DFT results

crystal & system & theory & remark & result \\
\hline
isolated neutral Ge–Re atom pair & collision treated classically, repulsive wall only, lowest state found, as a function of relative translational energy & scalar-relativistic ωB97M-V & not checked against measurements & elastic momentum-transfer cross section Q$_{m}$ at 100 eV 4.63 Å²; elastic momentum-transfer cross section Q$_{m}$ at 300 eV 2.96 Å²; elastic momentum-transfer cross section Q$_{m}$ at 1000 eV 1.68 Å²; elastic momentum-transfer cross section Q$_{m}$ at 3000 eV 0.945 Å² \\
hydroxylated (010) face of beta-Ga$_{2}$O$_{3}$, bearing 5.8 terminal and 5.8 bridging OH per square nanometer, onto which 1.5 HF per square nanometer have been adsorbed & cell area 1.37 nm² & rev-vdW-DF2//r²SCAN+rVV10 & - & change in vacuum level on surface modification, aligned to the potential in the slab interior 0.28 eV \\
3C-silicon carbide & carbon-site gallium (Ga$_{C}$), net charge -1 e & r²SCAN + T-matrix & not checked against measurements; the defect's scattering is probably a little low; a weak resonance can come from the cell's size & resonant frequency of phonon–defect scattering 5.0 THz \\
MoH* + H* → Mo* + H$_{2}$* step on the Si-terminated (110) facet of Mo$_{3}$Si & - & r²SCAN+rVV10//rev-vdW-DF2 & this method puts whole depositions too far uphill & Δ$_{r}$E for separately adsorbed species 0.17 eV \\